Simulation summary

With harmonic transition-state theory on rev-vdW-DF2, we obtain for the reaction CH3CH2I* → CH3CHI* + H* on Ru(0001) precovered with 2.9 tmm per nm² (1.02 nm² cell, tmm: trimethylenemethane) (remark: this method missed its lab check on clean surfaces' barriers; further bonds break past the saddle) a log10 k_fwd (s⁻¹) at 200 °C of -1.5, a log10 k_fwd (s⁻¹) at 300 °C of 0.8, a log10 k_fwd (s⁻¹) at 400 °C of 2.4, a 300 °C reverse rate constant per site at unit coverages, log10(k/s⁻¹) of 4.4 and a log10 of the reactive sticking coefficient at 300 °C, neglecting site blocking by the layer of -12.7.
With harmonic transition-state theory on rev-vdW-DF2, we obtain for the reaction SiCl* + H* → HCl* + Si* on Rh(211) (remark: this method missed its lab check on barriers; a lower path, on which other bonds change too, may exist; the path's real top is probably higher; probably too high; only an estimate, as no saddle converged; a reactant or product has no intact minimum) a lg(k_f/s⁻¹) at 200 °C, site-normalised, unit coverages of -16.1, a lg(k_f/s⁻¹) at 300 °C, site-normalised, unit coverages of -10.6 and a lg(k_f/s⁻¹) at 400 °C, site-normalised, unit coverages of -6.8.
With harmonic transition-state theory on optB88-vdW//rev-vdW-DF2, we obtain for the reaction SiBr2I2* → SiBr2I* + I* on Mo/Si-terminated tetragonal MoSi2(110) (remark: the same calculation in rev-vdW-DF2 missed its lab check on barriers; the barrier may be too low, as DFT didn't follow the whole path) a log10 k_fwd (s⁻¹) at 200 °C of 9.4, a log10 k_fwd (s⁻¹) at 300 °C of 9.9, a log10 k_fwd (s⁻¹) at 400 °C of 10.3, a 300 °C reverse rate constant per site at unit coverages, log10(k/s⁻¹) of 3.8 and a log10 of the reaction probability per gas-surface collision at 300 °C of 0.0.
With harmonic transition-state theory on RPBE//rev-vdW-DF2, we obtain for the reaction Ni(dmap)2* → Ni(dmap)* + dmap* on Ni/Si-terminated NiSi(111) precovered with 7.8 Ni per nm² (1.54 nm² cell, dmap: 1-dimethylamino-2-propoxide) (remark: the barrier may be too high, as the path starts above the reactants' lowest state; DFT didn't follow the whole path; may be too fast, as any rise to the separated fragments isn't counted) a log10 k_fwd (s⁻¹) at 200 °C of 9.8, a log10 k_fwd (s⁻¹) at 300 °C of 10.3, a log10 k_fwd (s⁻¹) at 400 °C of 10.7 and a log10 of the reaction probability per gas-surface collision at 300 °C of -0.4.
Calculations on the reaction Al(N(CH3)2)3* → Al(N(CH3)2)2* + N(CH3)2* on Al-terminated θ-CuAl2(001) precovered with 2.2 dmap per nm² (1.83 nm² cell, dmap: 1-dimethylamino-2-propoxide) with harmonic transition-state theory on RPBE//rev-vdW-DF2 (remark: the layer rearranges into a higher form than its reference, and a lower one may exist; the surface itself rearranges; may be too fast, as any rise to the separated fragments isn't counted; the reactant is unbound in this method, so this means little) yield a log10 k_fwd (s⁻¹) at 200 °C of 0.1, a log10 k_fwd (s⁻¹) at 300 °C of 2.3 and a log10 k_fwd (s⁻¹) at 400 °C of 3.9.
Calculations on Hf(N(CH3)2)4(NH3)* → Hf(N(CH3)2)4* + NH3* over Hf/N-terminated HfN(100) with harmonic transition-state theory on optB88-vdW//rev-vdW-DF2 (remark: the same calculation in rev-vdW-DF2 missed its lab check on barriers) yield a log10 k_fwd (s⁻¹) at 200 °C of 10.6, a log10 k_fwd (s⁻¹) at 300 °C of 11.2, a log10 k_fwd (s⁻¹) at 400 °C of 11.7 and a 300 °C reverse rate constant per site at unit coverages, log10(k/s⁻¹) of 2.2.
Calculations on the reaction SiHOC(CF3)(CHC(CF3)(O))* → hfac* + SiH* on Ir(100) (hfac: hexafluoroacetylacetonate) with harmonic transition-state theory on optB88-vdW//rev-vdW-DF2 (remark: the same calculation in rev-vdW-DF2 missed its lab check on barriers) yield a log10 k_fwd (s⁻¹) at 200 °C of 8.2, a log10 k_fwd (s⁻¹) at 300 °C of 9.0, a log10 k_fwd (s⁻¹) at 400 °C of 9.5 and a 300 °C reverse rate constant per site at unit coverages, log10(k/s⁻¹) of 3.8.
With harmonic transition-state theory on rev-vdW-DF2, we obtain for MoOF4* → MoOF3* + F* on Mo(110) already carrying 3.6 × 10¹⁴ C2H5/cm² (1.12 nm² cell) (remark: this method missed its lab check on clean surfaces' barriers; the layer rearranges into a higher form than its reference, and a lower one may exist; it may split as it lands; the barrier may be too high, as the path starts above the reactants' lowest state; may be too fast, as any rise to the separated fragments isn't counted) a log10 k_fwd (s⁻¹) at 200 °C of 7.3, a log10 k_fwd (s⁻¹) at 300 °C of 8.4 and a log10 k_fwd (s⁻¹) at 400 °C of 9.2.
Calculations on the loss of one H atom from adsorbed CH2CHCH2 to the Co/Si-terminated CoSi2(110) surface, leaving CH2CHCH* and H* with harmonic transition-state theory on RPBE//rev-vdW-DF2 yield a log10 k_fwd (s⁻¹) at 200 °C of 5.6, a log10 k_fwd (s⁻¹) at 300 °C of 6.8, a log10 k_fwd (s⁻¹) at 400 °C of 7.7 and a 300 °C reverse rate constant per site at unit coverages, log10(k/s⁻¹) of 5.6.
Calculations on the reaction Al(CH3)* → Al* + CH3* on Al-terminated D023-ZrAl3(110) with harmonic transition-state theory on RPBE//rev-vdW-DF2 yield a log10 k_fwd (s⁻¹) at 200 °C of 2.7, a log10 k_fwd (s⁻¹) at 300 °C of 4.3, a log10 k_fwd (s⁻¹) at 400 °C of 5.5 and a 300 °C reverse rate constant per site at unit coverages, log10(k/s⁻¹) of 5.9.
With harmonic transition-state theory on optB88-vdW//rev-vdW-DF2, we obtain for the reaction AlH2(EtCp)* → AlH(EtCp)* + H* on Al-terminated Ni2Al3(10-11) (remark: the same calculation in rev-vdW-DF2 missed its lab check on barriers; an adsorbate's ring lies on the surface, and has nearly left its metal) a log10 k_fwd (s⁻¹) at 200 °C of 11.0, a log10 k_fwd (s⁻¹) at 300 °C of 11.8 and a log10 k_fwd (s⁻¹) at 400 °C of 12.4.
With harmonic transition-state theory on r2SCAN+rVV10//rev-vdW-DF2, we obtain for the reaction CCC* → C2* + C* on Al/Cu-terminated η2-CuAl(001) (axes b < c < a) (remark: the same calculation in rev-vdW-DF2 missed its lab check on barriers) a log10 k_fwd (s⁻¹) at 200 °C of 1.6, a log10 k_fwd (s⁻¹) at 300 °C of 3.6, a log10 k_fwd (s⁻¹) at 400 °C of 5.1 and a 300 °C reverse rate constant per site at unit coverages, log10(k/s⁻¹) of 2.3.
With harmonic transition-state theory on optB88-vdW//rev-vdW-DF2, we obtain for the dissociation of adsorbed SiH2Br to adsorbed SiHBr and H on Sc/Si-terminated ScSi(010) (unit cell with c < a < b) (remark: the same calculation in rev-vdW-DF2 missed its lab check on barriers; a bond is so stretched that an adsorbate may be little more than its pieces; the saddle has no imaginary mode on a rigid slab) a log10 k_fwd (s⁻¹) at 200 °C of 5.9, a log10 k_fwd (s⁻¹) at 300 °C of 7.2 and a log10 k_fwd (s⁻¹) at 400 °C of 8.0.
With harmonic transition-state theory on optB88-vdW//rev-vdW-DF2, we obtain for H transfer to the surface (SiH3Cl* → SiH2Cl* + H*) on the Si-terminated NbSi2(10-12) slab with a preadsorbed Br layer of 6.5 atoms nm⁻² (1.53 nm² cell) (remark: the same calculation in rev-vdW-DF2 missed its lab check on clean surfaces' barriers; the surface itself rearranges; the layer rearranges into a higher form than its reference, and a lower one may exist; getting through the layer probably has a higher barrier) a log10 k_fwd (s⁻¹) at 200 °C of 1.6, a log10 k_fwd (s⁻¹) at 300 °C of 3.2, a log10 k_fwd (s⁻¹) at 400 °C of 4.4, a 300 °C reverse rate constant per site at unit coverages, log10(k/s⁻¹) of 7.2 and a log10 of the reactive sticking coefficient at 300 °C, neglecting site blocking by the layer of -9.0.
With harmonic transition-state theory on RPBE//rev-vdW-DF2, we obtain for the reaction NiCp(NO)* → Ni(cyclo[CCHCHCHCH])(NO)* + H* on Si-terminated NiSi2(111) precovered with 5.2 CH3 per nm² (1.15 nm² cell) (remark: may be too fast, as any rise to the separated fragments isn't counted; the reactant is unbound in this method, so this means little) a log10 k_fwd (s⁻¹) at 200 °C of 2.3, a log10 k_fwd (s⁻¹) at 300 °C of 4.5 and a log10 k_fwd (s⁻¹) at 400 °C of 6.1.
Calculations on the reaction CH3NC(CH3)N* → CH3NC(CH2)N* + H* on Al-terminated NiAl(100) with harmonic transition-state theory on RPBE//rev-vdW-DF2 yield a log10 k_fwd (s⁻¹) at 200 °C of 0.7, a log10 k_fwd (s⁻¹) at 300 °C of 2.8, a log10 k_fwd (s⁻¹) at 400 °C of 4.2 and a 300 °C reverse rate constant per site at unit coverages, log10(k/s⁻¹) of -0.4.
With harmonic transition-state theory on rev-vdW-DF2, we obtain for the loss of one H atom from adsorbed CH3C(C)C(C)CH2 to the Al/Ru-terminated RuAl(110) surface, leaving CH2C(C)C(C)CH2* and H* (remark: this method missed its lab check on barriers) a log10 k_fwd (s⁻¹) at 200 °C of 6.7, a log10 k_fwd (s⁻¹) at 300 °C of 7.7, a log10 k_fwd (s⁻¹) at 400 °C of 8.4 and a 300 °C reverse rate constant per site at unit coverages, log10(k/s⁻¹) of 5.7.
Calculations on fluorine transfer to the surface (TiF4* → TiF3* + F*) on Si-terminated C54-TiSi2(111) with an initial I adatom density of 5.9 nm⁻² (1.36 nm² cell) with harmonic transition-state theory on rev-vdW-DF2 (remark: this method missed its lab check on clean surfaces' barriers; the layer has a lower arrangement that the search missed; the surface itself rearranges; a lower path, on which other bonds change too, may exist; DFT didn't follow the whole path; may be too fast, as any rise to the separated fragments isn't counted) yield a log10 k_fwd (s⁻¹) at 200 °C of -9.1, a log10 k_fwd (s⁻¹) at 300 °C of -5.7, a log10 k_fwd (s⁻¹) at 400 °C of -3.3 and a log10 of the reactive sticking coefficient at 300 °C, neglecting site blocking by the layer of -18.6.
Calculations on Al(CH3)3(a) → Al(CH3)2(a) + CH3(a) on Al-terminated Al3Ta(110) with 3.6 adsorbed N(CH3)2 per nm² (1.4 nm² cell) with harmonic transition-state theory on optB88-vdW//rev-vdW-DF2 (remark: the same calculation in rev-vdW-DF2 missed its lab check on clean surfaces' barriers; it may split as it lands; the saddle has no imaginary mode on a rigid slab; the layer rearranges into a higher form than its reference, and a lower one may exist; the barrier may be too low, as DFT didn't follow the whole path; the saddle is mainly another motion than the bond's breaking) yield a log10 k_fwd (s⁻¹) at 200 °C of 0.5, a log10 k_fwd (s⁻¹) at 300 °C of 2.1 and a log10 k_fwd (s⁻¹) at 400 °C of 3.2.
With harmonic transition-state theory on optB88-vdW//rev-vdW-DF2, we obtain for the reaction Al(N(CH3)2)* → Al* + N(CH3)2* on Al/Rh-terminated RhAl(110) precovered with 15.8 Al per nm² (1.01 nm² cell) (remark: the same calculation in rev-vdW-DF2 missed its lab check on clean surfaces' barriers; the surface itself rearranges) a log10 k_fwd (s⁻¹) at 200 °C of 9.0, a log10 k_fwd (s⁻¹) at 300 °C of 9.8, a log10 k_fwd (s⁻¹) at 400 °C of 10.4 and a 300 °C reverse rate constant per site at unit coverages, log10(k/s⁻¹) of 12.3.
With harmonic transition-state theory on r2SCAN+rVV10//rev-vdW-DF2, we obtain for the reaction SiH2Cl2* → SiHCl2* + H* on Ni-terminated δ-Ni2Si(100) (axes b < a < c) precovered with 2.9 CH2CHCH2 per nm² (1.05 nm² cell) (remark: the same calculation in rev-vdW-DF2 missed its lab check on clean surfaces' barriers; the layer rearranges into a higher form than its reference, and a lower one may exist) a log10 k_fwd (s⁻¹) at 200 °C of 12.5, a log10 k_fwd (s⁻¹) at 300 °C of 12.6, a log10 k_fwd (s⁻¹) at 400 °C of 12.7, a 300 °C reverse rate constant per site at unit coverages, log10(k/s⁻¹) of 12.7 and a log10 of the reactive sticking coefficient at 300 °C, neglecting site blocking by the layer of 0.0.
With harmonic transition-state theory on r2SCAN+rVV10//rev-vdW-DF2, we obtain for CH2CCH2O* → CH2CCH2* + O* on Co(0001) (remark: the same calculation in rev-vdW-DF2 missed its lab check on barriers) a log10 k_fwd (s⁻¹) at 200 °C of 8.2, a log10 k_fwd (s⁻¹) at 300 °C of 9.0 and a log10 k_fwd (s⁻¹) at 400 °C of 9.6.
Calculations on the reaction Si3H8* → SiH3SiHSiH3* + H* on Si-terminated TaSi2(10-12) precovered with 15.7 F per nm² (1.53 nm² cell) with harmonic transition-state theory on r2SCAN+rVV10//rev-vdW-DF2 (remark: the same calculation in rev-vdW-DF2 missed its lab check on clean surfaces' barriers; the surface itself rearranges; the layer rearranges into a lower form than its reference; an adsorbed state may be short-lived; it may split as it lands; the layer has a lower arrangement that the search missed; counts from the reactant's rearranged layer; the top may be too high, as its layer is in a higher form than the reactant's; the search may have missed a lower arrangement of the layer; may include a further rebuilding of the surface) yield a log10 k_fwd (s⁻¹) at 200 °C of -0.4, a log10 k_fwd (s⁻¹) at 300 °C of 1.7 and a log10 k_fwd (s⁻¹) at 400 °C of 3.3.